Simulation summary

LAK on r2SCAN geometries gives a Ga atom (bonded to 5 O; 3.90 Å from the defect) at an O vacancy with one H 2.7 Å away (charge -1; as H on metal; the missing O was bonded to 3 In; the metals nearest to the vacant site are Ga at 1.6 Å, In at 2.1 Å, In at 2.1 Å, In at 2.2 Å and In at 3.9 Å) in amorphous In-Ga-Zn oxide (In:Ga:Zn = 10:1:1) (remark: such values missed their lab check; a learned potential made the glass; it may ionize in a larger cell; metals trap two of the electrons, and in HSE06 such forms are almost never as stable as charge +1) a C_Q (e²qQ/h) of ⁷¹Ga of -23.0 MHz.

HSE06 on r2SCAN geometries gives a Ga atom (bonded to 4 O and 1 H; to 5 O without the defect; 1.81 Å from the defect) at an O vacancy holding one H (charge +1; as H on metal; the missing O was bonded to 3 Ga; nearest metals Ga at 1.7 Å, Ga at 1.9 Å, Ga at 2.3 Å, Ga at 3.0 Å and Ga at 3.7 Å) in amorphous-phase Ga2O3 (remark: such values missed their lab check; a learned potential made the glass) a C_Q (e²qQ/h) of ⁷¹Ga of -15.8 MHz.

HSE06 on r2SCAN geometries gives a Ga atom (bonded to 4 O; 3.88 Å from the defect) at an O vacancy (charge 0; the missing O was bonded to 1 In and 2 Ga; nearest metals Ga at 1.2 Å, In at 2.2 Å, Ga at 2.6 Å, Ga at 2.8 Å and Ga at 3.5 Å) in amorphous In-Ga oxide (In:Ga = 1:2) (remark: such values missed their lab check; a learned potential made the glass) a C_Q (e²qQ/h) of ⁷¹Ga of 20.7 MHz.

LAK on r2SCAN geometries predicts that a Ga atom (bonded to 5 O at 1.83 to 2.31 Å) in a-InGaO (In:Ga = 1:5) (defect-free, quenched sample 7) (remark: such values missed their lab check; a learned potential made the glass; the sign means little, as η is near 1) has a C_Q (e²qQ/h) of ⁷¹Ga of -10.9 MHz.

HSE06 on r2SCAN geometries gives a Ga atom (bonded to 4 O; 3.91 Å from the defect) at an O vacancy holding one H (charge +1; as H on metal; the missing O was bonded to 2 Ga and 2 Zn; nearest metals Zn at 1.9 Å, Ga at 1.9 Å, Zn at 2.4 Å, Ga at 2.4 Å and Zn at 3.4 Å) in a-GaZnO (Ga:Zn = 2:1) (remark: such values missed their lab check; a learned potential made the glass) a C_Q (e²qQ/h) of ⁷¹Ga of 24.4 MHz.

LAK on r2SCAN geometries predicts that a Ga atom (bonded to 5 O; 3.41 Å from the defect) at an O vacancy (charge 0; the missing O was bonded to 1 In and 2 Ga; nearest metals Ga at 1.8 Å, In at 1.8 Å, Ga at 2.6 Å, Ga at 3.3 Å and Ga at 3.3 Å) in amorphous oxide with a metal composition of In:Ga:Zn = 1:4:1 (remark: such values missed their lab check; a learned potential made the glass; the sign means little, as η is near 1) has a C_Q (e²qQ/h) of ⁷¹Ga of 18.0 MHz.

HSE06 on r2SCAN geometries predicts that a Ga atom (with a share of the trapped electrons; neighbours O at 1.94, 1.97 and 2.03 Å; nearest metal In at 2.80 Å; 4.64 Å from the defect) at interstitial H (charge -1; as a hydroxyl; nearest metals Zn at 2.4 Å, Zn at 2.5 Å, In at 2.6 Å, Ga at 2.9 Å and Ga at 3.3 Å) in amorphous oxide with a metal composition of In:Ga:Zn = 2:3:1 (remark: such values missed their lab check; a learned potential made the glass; metals trap two of the electrons, and in HSE06 such forms are almost never as stable as charge +1; includes a lasting rearrangement of the glass) has a C_Q (e²qQ/h) of ⁷¹Ga of -19.2 MHz and an asymmetry ηQ of the quadrupole coupling tensor of 0.78.

LAK on r2SCAN geometries predicts that a Ga atom (with a share of the trapped electrons; neighbours O at 1.84, 1.87 and 1.88 Å; nearest metal In at 2.60 Å; 2.95 Å from the defect) at an O vacancy holding one H (charge -1; as H on metal; the missing O was bonded to 3 In and 1 Zn; nearest metals In at 2.0 Å, Zn at 2.2 Å, In at 2.3 Å, In at 2.3 Å and Ga at 3.0 Å) in amorphous oxide with a metal composition of In:Ga:Zn = 3:1:1 (remark: such values missed their lab check; a learned potential made the glass; it may ionize in a larger cell; metals trap two of the electrons, and in HSE06 such forms are almost never as stable as charge +1; includes a lasting rearrangement of the glass) has a C_Q (e²qQ/h) of ⁷¹Ga of -13.9 MHz and an asymmetry ηQ of the quadrupole coupling tensor of 0.11.

r2SCAN with semicore states predicts that a Ga atom (bonded to 4 O at 1.86 to 1.89 Å) in amorphous Ga-Zn oxide (Ga:Zn = 1:1) (defect-free, quenched sample 5) (remark: such values missed their lab check; a learned potential made the glass; the sign means little, as η is near 1) has a C_Q (e²qQ/h) of ⁷¹Ga of 14.1 MHz.

r²SCAN gives a Ga atom (bonded to 4 O and 1 H; to 5 O without the defect; 1.99 Å from the defect) at an O vacancy holding two H (charge +2; as one H on metal and a hydroxyl; the missing O was bonded to 3 Ga; nearest metals Ga at 1.8 Å, Ga at 2.0 Å, Ga at 2.2 Å, Ga at 3.1 Å and Zn at 3.6 Å) in a-GaZnO (Ga:Zn = 5:1) (remark: such values missed their lab check; a learned potential made the glass) a C_Q (e²qQ/h) of ⁷¹Ga of -18.5 MHz and an asymmetry ηQ of the quadrupole coupling tensor of 0.80.

r²SCAN predicts that a Ga atom (bonded to 4 O; 3.11 Å from the defect) at an O vacancy with one H 3.0 Å away (charge -1; as H on metal; the missing O was bonded to 1 In and 2 Zn; the metals nearest to the vacant site are In at 1.5 Å, Zn at 1.7 Å, Zn at 2.6 Å, Ga at 3.1 Å and Zn at 3.1 Å) in amorphous oxide with a metal composition of In:Ga:Zn = 1:1:4 (remark: such values missed their lab check; a learned potential made the glass; metals trap two of the electrons, and in HSE06 such forms are almost never as stable as charge +1) has a C_Q (e²qQ/h) of ⁷¹Ga of 22.3 MHz and an asymmetry ηQ of the quadrupole coupling tensor of 0.19.

LAK on r2SCAN geometries gives a Ga atom (neighbours O at 1.91, 1.92, 1.94 and 2.08 Å; H at 1.65 Å; nearest metal In at 3.15 Å; 1.65 Å from the defect) at an O vacancy holding one H (charge -1; as H on metal; the missing O was bonded to 1 In and 2 Ga; nearest metals Ga at 1.8 Å, Ga at 2.0 Å, In at 2.4 Å, Ga at 2.8 Å and In at 3.1 Å) in a-InGaO (In:Ga = 2:1) (remark: such values missed their lab check; a learned potential made the glass; it may ionize in a larger cell; metals trap two of the electrons, and in HSE06 such forms are almost never as stable as charge +1) a C_Q (e²qQ/h) of ⁷¹Ga of 15.0 MHz and an asymmetry ηQ of the quadrupole coupling tensor of 0.83.